## Ga3 Ir4 Nb1 Y2 (P-4m2, tetragonal)
r2SCAN results
EFG tensor eigenvalue Vzz for Y: 0.90 ×10²¹ V/m²
asymmetry parameter of the electric field gradient at Y: 0.47
EFG tensor eigenvalue Vzz for Nb: 0.81 ×10²¹ V/m²
asymmetry parameter of the electric field gradient at Nb: 0.00
magnitude of CQ(Nb): 6.30 MHz
highest ν_NQR(Nb): 1.05 MHz

## In1 La9 Sn2 (P4/mmm, tetragonal)
r2SCAN results
remark: metallic, and in good metals electrons carry most of the heat
K/μ: 1.61
longitudinal wave velocity: 3.25 km s⁻¹
sound velocity vT (shear mode): 1.89 km s⁻¹
vm: 2.10 km s⁻¹
T_Debye: 196 K
minimal lattice thermal conductivity (k_min): 0.39 W/(m K)

## Ag2 Cu1 F8 La1 (P-1, triclinic)
r2SCAN results
Ag atomic magnetic moment μ(Ag): -0.30 μ_B
Cu atomic magnetic moment μ(Cu): 0.70 μ_B

## Al1 Ca3 Na3 Sb4 (P63mc, hexagonal), 121Sb Mössbauer spectrum
r2SCAN+rVV10 results
⟨δ⟩ relative to InSb: 1.32 mm/s

## Ni2 P2 U1 (I4/mmm, tetragonal)
r2SCAN results
ħω_p: 2.35 eV
rms electron group velocity at EF: 2.53 ×10⁵ m/s
interconnect figure of merit ρλ: 23.7 ×10⁻¹⁶ Ω m²
lowest free-carrier plasma energy: 2.08 eV
maximum plasma energy ħω_p: 2.81 eV
product of bulk resistivity and mean free path (ρ0λ) along the optimal axis: 17.3 ×10⁻¹⁶ Ω m²

## vanadium dioxide(B) (C2/m, monoclinic)
r2SCAN+U results
mean Bader effective charge QB of V: 2.20 e
mean Bader effective charge QB of O: -1.10 e

## Mg1 Pd12 Zr3 (P4/mmm, tetragonal)
r2SCAN results
mean ε2 over 800–2500 nm (interband only, no Drude term): 14

## ordered PdSn0.5Ge0.5 (P21/c, monoclinic)
r2SCAN results
C44: 76.6 GPa
C55: 75.7 GPa
C66: 31.7 GPa
C15: -0.5 GPa
C25: 0.9 GPa
C35: -1.2 GPa